Calculated properties

| crystal | symmetry | case | method | remark | result |
|---|---|---|---|---|---|
| diamond-cubic Ge | Fd-3m | Sb on Ge's site next to a vacancy of Ge, net spin 1 μB at charge -2 and 0 μB at charge -3 | DD-r²SCAN | less sure for a partly filled level; depends on the cell's size; from an extrapolated curve; such barriers missed their lab check, and real ones can be far lower | classical h⁺ capture barrier (CCD curve crossing, q_initial = -3) 2.35 eV |
| amorphous InGaZnO4 of low density (4.75 g/cm³) | - | Ga atom (bonded to 4 O at 1.78 to 1.92 Å), defect-free, quenched sample 5 | r2SCAN meta-GGA | such values missed their lab check; a learned potential made the glass | ⁷¹Ga QCC (C_Q) -21.5 MHz; quadrupole asymmetry parameter η 0.46 |
| FE ZrO2(111) (Pca2_1) between V-terminated VN(111) plates with no voltage across them | - | 6 cation layers, rock-salt VN strained to match the film, abrupt interfaces, single domain, polarization referenced to cubic fluorite | r²SCAN+rVV10 | not checked against measurements; the electrode is strained by up to 6.5%; an electrode reconstructed; the film became distorted at an interface | zero-field surface-normal polarization of the local structure at mid-thickness (cubic fluorite taken as P = 0) 35.6 μC/cm²; D at the film center 36.7 μC/cm²; out-of-plane strain ε33 at the film's midplane (reference: bulk at the same in-plane lattice) -0.1 % |
| α-cristobalite SiO2(101) slab terminated by 4.9 single Si–OH groups per nm² of surface | - | etch step (*O)2SiF2 + H2(g) → (*O)SiHF2 + *OH (H2 breaking the Si-O back bond; once the site has reacted with 1 HF), 1.63 nm² slab model | HSE06-D3(BJ)//r²SCAN+rVV10 | - | computed thin-slab bandgap (before the etch step, surface states included) 7.72 eV; highest occupied level of the slab relative to the vacuum level before reaction -9.16 eV; pre-reaction lowest unoccupied energy level of the slab with respect to vacuum -1.44 eV; computed electronic gap of the thin slab model at the TS geometry, counting surface states 7.56 eV; computed electronic band gap of the product-adsorbed thin slab, with surface states included 7.67 eV |
| gaseous PdCl2(PMe3) | - | name: dichloro(trimethylphosphine)palladium | binary-encounter-Bethe (BEB) theory on Hartree-Fock orbitals with an ωB97M-V threshold | not checked against measurements; Hartree-Fock's electronic state may differ from DFT's | electron-impact total ionization cross section (TICS) at 10 eV 0.175 Å²; electron-impact total ionization cross section (TICS) at 12 eV 0.894 Å²; electron-impact total ionization cross section (TICS) at 15 eV 3.11 Å²; electron-impact total ionization cross section (TICS) at 20 eV 7.96 Å²; electron-impact total ionization cross section (TICS) at 30 eV 15.1 Å²; electron-impact total ionization cross section (TICS) at 50 eV 21.2 Å² |
| aqueous-phase scission of the niobium–oxygen bond in NbO(OH)2-ONbO(OH)2 (a molecular model for Nb2O5) by the HF2⁻ ion | - | with 3 extra explicit water molecules and 1 M etchant, route where the new group first attaches to the metal | ωB97M-V/C-PCM//B3LYP-D4 | this method missed its lab check; in ωB97M-V/SMD it lies below a neighboring minimum, so is no barrier from that side; includes the metal's uptake of water; the metal may hold too few waters; forms with a further bridge, which can be much lower, were left out | G(TS1) − G(separated reactants) for Nb–F bond formation with H transfer at 25 °C -33.4 kJ/mol |
| added K atom in a-Al2SiO5 | - | charge state +1, averaged over the lowest-energy site in each cell | r2SCAN meta-GGA | a learned potential made the glass | QTAIM charge of K 0.86 e; total magnetic moment 0 μB |
| O in place of one Ti atom in the top plane of the Ti(0001) surface | - | O relaxes off the site | rev-vdW-DF2 | magnetic, but relaxed without spin; metastable, as the impurity lies lower away from the site | O height above the topmost atoms of the clean surface -0.95 Å; shift of O from its lattice site 1.91 Å; minimum O–Ti interatomic distance 2.02 Å; Bader net atomic charge Q(O) -1.37 e; maximum host-atom displacement 0.19 Å |